## NbPt₂(110) in Immm, 4.6 Å thin film
HSE06 results
work function: 4.70 eV

## SrPdP(112̄0) in P6₃/mmc, 8.2 Å thin film
TM results
work function: 3.52 eV

## ScTi₂Co₃(110) in P4/mmm, 8.4 Å thin film
r2SCAN results
remark: doubtful
work function: 4.12 eV

## AgAuS₂(010) in C2/m, 5.4 Å thin film
HISS results
work function: 5.73 eV